Calculated properties

According to PET-OMAD-S (machine-learned potential), In3Sc2N5 in C2/m has a ΔH_f of -0.7 eV/atom. According to SevenNet-l3i5 (machine-learned potential), Mn4Pt2ZnCu in C222 has a ΔH_f of -0.2 eV/atom. According to r2SCAN, rhombohedral Hf1 O6 Ta1 V2 in #146 (remark: not the ground state) has a ΔH_f of -2.9 eV/atom. At the BEEF-vdW level, cubic Al1 Cu1 Pd2 in #225 shows a ΔH_f of -0.6 eV/atom. At the LDA level, Ca2MgAg4In3 in P-4m2 shows a ΔH_f of -0.3 eV/atom. According to r2SCAN, tetragonal Co5 Cu1 Ni1 in #107 has a ΔH_f of 0.0 eV/atom. At the rev-vdW-DF2 level, SnPd2SbBi2 in Cm (remark: doubtful: it includes the strain energy of another functional's geometry) shows a ΔH_f of -0.2 eV/atom. At the PBEsol level, orthorhombic Se2 Sn1 Sr1 in #26 shows a ΔH_f of -1.2 eV/atom. At the PBEsol level, orthorhombic Ir2 Nb1 O8 V1 in #47 shows a ΔH_f of -1.7 eV/atom. According to MACE-MPA-0 (machine-learned potential), rhombohedral Sb4 Se3 in #166 (remark: doubtful: it includes the strain energy of another functional's geometry) has a ΔH_f of -0.2 eV/atom. According to GAM, Sn6Ge7C3 in Pm (remark: doubtful: it includes the strain energy of another functional's geometry) has a ΔH_f of 0.5 eV/atom. According to LDA, PtS2O8 in C2/m has a ΔH_f of -1.3 eV/atom. According to HSE06, Ca4Se3 in R-3m has a ΔH_f of -1.9 eV/atom. According to r2SCAN, ScGa2YN4 in Pmm2 has a ΔH_f of -1.1 eV/atom. According to PBEsol, orthorhombic As4 Cd2 Ge1 Sn1 in #40 has a ΔH_f of 0.0 eV/atom. At the PET-OMat-S (machine-learned potential) level, rhombohedral Au1 Ga1 Sr2 in #160 shows a ΔH_f of -0.5 eV/atom.